We ran r²SCAN+rVV10 on a sheet of InAlCl6 (C2) (1 layer) and found that its E_f is -1.61 eV/atom. We ran MS1 on Ca5S4Se (C2/m, monoclinic) (remark: doubtful: it includes the strain energy of another functional's geometry) and found that its E_f is -2.27 eV/atom. We ran TM on Zr2CrTi3 (P63/mmc) (remark: doubtful: it includes the strain energy of another functional's geometry) and found that its E_f is 0.11 eV/atom. Experiment gives ZnSe (F-43m) a formation enthalpy of -159.1 kJ/mol (298 K). When zinc selenide (Pmmn, orthorhombic) is calculated with PET-OMat-S+D3(BJ) (machine-learned potential), the E_f is -0.54 eV/atom.